Simulation summary

When Eu-151 Mossbauer data on europium magnesium hydride Eu₄Mg₃H₁₄ in P6̄2m is calculated with r2SCAN, the ⟨δ⟩ relative to EuF₃ is -10.4 mm/s.